First-principles data

formula & system & functional & remark & result \\
\hline
perovskite-structured SrTiO$_{3}$ & (001) film clamped to the lattice of SrIrO3, space group Ima2, pseudocubic axes a ≤ b, single domain at 0 K and fixed strain & LDA & the same calculation in r2SCAN+rVV10 missed its lab check; the cell is polar, so this may be a frozen ferroelectric's response; its symmetry isn't settled; omits the quantum motion that keeps real SrTiO3 non-polar & lowest eigenvalue of ε(0) 108; intermediate principal static dielectric constant 166; lower bound on the highest principal static permittivity 200 \\
rutile TiO$_{2}$ codoped with 2 Al_Ti and 2 Cl_O per 8 f.u. & lowest-energy configuration found, relaxed at zero stress, space group Cm, ideal rutile axes a ≤ b, single domain, clamped, 0 K & GGA-PBEsol & the same calculation in r2SCAN+rVV10 missed its lab check; the cell is polar, so this may be a frozen ferroelectric's response; undoped rutile TiO2 comes out much too soft & lowest eigenvalue of ε(0) 18.9; intermediate principal static dielectric constant 37.6; static relative permittivity ε$_{r}$ (maximum principal value) 44.9 \\